DFT-r2SCAN gives neutral vanadium on the tellurium site (next to 1 Ag and 2 V) in monoclinic AgSrTe3V (space group P21/m, #11) (24-atom cell) a DOS within ~0.4 eV of E_F of 0.338 states/eV per atom, a spin polarisation near the Fermi level of 89.50 %, a total magnetization of the cell of 13 μB and a largest atomic spin magnetic moment of 2.733 μB. DFT-r2SCAN gives the neutral point defect Pt_Ru (site 2 of 4) in rhombohedral Al3PtRu4Ti2 (space group R3m, #160) (30-atom cell) a DOS within ~0.4 eV of E_F of 0.214 states/eV per atom. DFT-r2SCAN gives the neutral point defect Va_Se (next to 1 Al and 1 Ga) in tetragonal AlGa3In4Se8 (space group P-42m, #111) (32-atom cell) a DOS within ~0.4 eV of E_F of 0.135 states/eV per atom. rev-vdW-DF2 gives the point defect As_S (site 3 of 4) in orthorhombic Nb2ReS8Ta (space group Imm2, #44) (1 in 16) a DOS within ~0.4 eV of E_F of 0.427 states/eV per atom. r²SCAN+SOC gives Cd substituting for Ti (next to 9 Pd and 5 Ti) in Ti3Pd5 (space group P4/mmm) (16.7% Cd) a DOS within ~0.4 eV of E_F of 0.640 states/eV per atom. DFT-PBEsol gives the point defect Rh_Co in tetragonal CoPZr4 (space group P4/mcc, #124) (1 in 4) a DOS within ~0.4 eV of E_F of 0.973 states/eV per atom. DFT-HSE06 predicts that the point defect Ca_Pt in rhombohedral PtTe (space group R-3m, #166) (12.5% Ca) has a DOS within ~0.4 eV of E_F of 0.398 states/eV per atom. HSE03 gives Hf3C2Sb (space group P63/mmc) a DOS within ~0.4 eV of E_F of 0.284 states/eV per atom. vdW-DF3-opt2 gives tetragonal Pt2ScY (space group P4/mmm, #123) a DOS within ~0.4 eV of E_F of 0.605 states/eV per atom. DFT-r2SCAN predicts that the point defect O_N (site 2 of 2) in monoclinic MoN6Sc5 (space group C2/m, #12) (1 in 18) has a DOS within ~0.4 eV of E_F of 0.370 states/eV per atom. DFT-PBEsol predicts that monoclinic NiPdY4 (space group C2/c, #15) has a DOS within ~0.4 eV of E_F of 1.193 states/eV per atom. DFT (LDA) gives the neutral point defect Va_Ni (site 2 of 4) in tetragonal Ni9Si2Ti (space group P4/mmm, #123) (48-atom cell) a DOS within ~0.4 eV of E_F of 0.606 states/eV per atom. DFT-PBEsol gives YbNiGa (space group Pnma) a DOS within ~0.4 eV of E_F of 3.472 states/eV per atom. DFT-HSE06 predicts that the neutral point defect Va_Cu (next to 9 Cu and 3 Mo) in rhombohedral Cu5Mo (space group R-3c, #167) (36-atom cell) has a DOS within ~0.4 eV of E_F of 0.549 states/eV per atom. DFT-PBEsol predicts that NbWMo6 (space group P4/mmm) has a DOS within ~0.4 eV of E_F of 0.518 states/eV per atom. DFT-PBEsol gives the point defect Sc_La in tetragonal La2P4Pt3Ru (space group P-4m2, #115) (1 in 8) a DOS within ~0.4 eV of E_F of 0.449 states/eV per atom.